DFT results

Q: What does HISS+SOC give for the (11-20) surface of Zn5S2SeTe2 [R3m, no. 160] (thickness t = 8.1 Å)?
A: The calculated minimum direct energy gap is 3.025 eV.

Q: What does HSE06 give for MgCdZnSe3 [P3m1]?
A: The calculated minimum direct energy gap is 2.040 eV.

Q: What does HSE06 give for a Pb-on-In substitution in In2Cu3Pd3 [Pmmm, no. 47] (substitution level 1/8)?
A: The D(E) averaged from about 0.4 eV below to about 0.4 eV above EF is 0.277 states/eV per atom.

Q: What does HSE06 give for MoZr3Si2 [Pmc21, no. 26]?
A: The D(E) averaged from about 0.4 eV below to about 0.4 eV above EF is 0.500 states/eV per atom.

Q: What does r²SCAN give for Br substituting for P in chalcopyrite ZnSnP2 [I-42d] (5% Br)?
A: The calculated largest energy gap near the Fermi level is 0.698 eV and the calculated E_gap (HOMO-LUMO) is 0.698 eV.
Experiment gives undoped ZnSnP2 (chalcopyrite, I-42d) a band gap of 1.66 eV (at Γ).

Task: estimate the PET-MAD-S 1.6 (machine-learned potential) result for a neutral C interstitial in AlSr [Cmcm, no. 63] (32-atom supercell, Al-rich conditions).
Answer: formation energy 0.86 eV

Task: estimate the r²SCAN+rVV10 result for Hf4Zr2FeAs2 [Amm2].
Answer: V/N 18.7 Å^3/atom

Q: What does GGA-PBEsol give for Pt5Sc2Ge [Pbam, no. 55]?
A: The D(E) averaged from about 0.4 eV below to about 0.4 eV above EF is 0.550 states/eV per atom.

Q: What does HSE06 give for an Ag-on-Cu substitution in CuO [P42/mmc, no. 131] (substitution level 1/16)?
A: The D(E) averaged from about 0.4 eV below to about 0.4 eV above EF is 0.337 states/eV per atom.

Task: estimate the r²SCAN result for a neutral missing Ge atom in Ni6TiGe [P4/mmm, no. 123] (supercell of 32 atoms).
Answer: mean radial displacement of the defect's first coordination shell (positive outward) -0.032 angstrom and maximum host-atom displacement 0.040 angstrom

Q: What does vdW-DF-C09 give for RhCo3Ni2 [P3m1] (remark: doubtful: it includes the strain energy of another functional's geometry)?
A: The formation energy from the elements is 0.06 eV/atom.

Task: estimate the mBEEF result for a Ni-on-Co substitution (site 2 of 4) in Co8W2NbTa [P3m1, no. 156] (substitution level 1/24).
Answer: D(E) averaged from about 0.4 eV below to about 0.4 eV above EF 1.358 states/eV per atom

Q: What does GGA-PBEsol give for the (110) surface of AlZn2Au2 [Cmc21, no. 36] (thickness t = 12.5 Å)?
A: The D(E) averaged from about 0.2 eV below to about 0.2 eV above EF is 0.258 states/eV per atom.

Q: What does r²SCAN+D3(BJ) give for a neutral Al vacancy (site 4 of 4) in Sc2GaAl5N8 [Cm] (64-atom cell)?
A: The M_tot per cell is 3 μ_B and the largest on-site spin moment is 0.621 μ_B.

Task: estimate the r²SCAN+D3(BJ)-ATM result for the (100) surface of In2Ag2AuPd2 [C2/m, no. 12] (thickness t = 9.1 Å).
Answer: D(E) averaged from about 0.2 eV below to about 0.2 eV above EF 0.390 states/eV per atom

Task: estimate the HISS result for the (100) surface of Ga3Co4Ta [I4/mmm, no. 139] (thickness t = 10.2 Å) (remark: doubtful: it includes the strain energy of another functional's geometry).
Answer: surface energy per unit area 1.47 J m-2